Computed values

Crystal  Space group  Case  Theory  Remark  Result  measured
ordered Hf₀.₂₅Zr₀.₇₅  P6₃/mmc, hexagonal  scandium replacing hafnium, 1/6 substitution  PBEsol  -  density of states within about 0.4 eV of the Fermi level 0.993 states/eV per atom  -
H2ZnO2  P-3m1  sheet, 3 layers  HSE06@PBE  -  ionization potential 5.4 eV  -
NiAl₄ intermetallic  I4/m, tetragonal  -  PBE+D2  -  density of states within about 0.2 eV of the Fermi level 0.401 states/eV per atom  -
Mn2FeCoNi12  I4/mmm  -  PBE+rVV10L  -  density of states within about 0.4 eV of the Fermi level 1.024 states/eV per atom; spin polarisation near the Fermi level -37.02 %; largest spin moment on one atom 3.249 μB  -
HfSSe  R3m, rhombohedral  2D sheet, 3 monolayers  PBE0@PBE  -  computed band gap 1.8 eV  -
cubic antiperovskite Na₃OCl  -  tellurium replacing chlorine, 1/8 substitution  LDA  -  substitution energy 3.2 eV  -
marcasite-type FeP₂(0 1 0) surface  -  8.5 Å thick  PBE  doubtful  computed band gap 0.0 eV  bulk FeP2 (C18, Pnnm): band gap 0.4 eV
LaSn₂Pb intermetallic  P4/mmm, tetragonal  -  rev-vdW-DF2  -  bulk modulus 50 GPa  -